Calculations on the reaction Zn* + 2 F* + Al(CH3)3(g) → Zn vacancy + ZnF(CH3)(g) + AlF(CH3)2(g) at a top Zn atom (originally bonded to 4 F and 1 O) on fluorinated ZnO(10-10) in the wurtzite structure, 11.9×10¹⁴ F/cm² (in-plane supercell area: 1.34 nm2) with RPBE//r²SCAN+rVV10 (remark: r2SCAN+rVV10 missed its lab check on which materials etch; the surface is metastable, as it has a lower form) yield an overall reaction energy per atom removed of -0.08 eV.

With ωB97M-V//r²SCAN+rVV10, we obtain for the reaction Hf* + 4 Cl* + 2 CO(g) → Hf vacancy + HfCl4(CO)2(g) at a top Hf atom (originally bonded to 4 O and 3 Cl) on surface-chlorinated monoclinic HfO2(-111) (Cl coverage: 9.2 atoms/nm²) (in-plane supercell area: 1.31 nm2) (remark: not checked against measurements; includes the strain of a crowded layer; may include a rearrangement of the surface) an overall reaction energy per atom removed of 1.35 eV.

With r²SCAN+rVV10, we obtain for the etch reaction MgO(s) + 2 HCl(g) + CO(g) → MgCl2(CO)(g) + H2O(g) of bulk MgO [Fm-3m] an overall reaction energy per atom removed of 1.03 eV.

Calculations on the reaction Al* + 3 F* + 2 pyridine(g) → Al vacancy + AlF3(py)2(g) (py = pyridine) at a top Al atom (originally bonded to 5 F) on surface site with coordination number 5 on α-AlF3(01-12) (in-plane supercell area: 1.92 nm2) with ωB97M-V//r²SCAN+rVV10 (remark: not checked against measurements) yield an overall reaction energy per atom removed of 2.69 eV.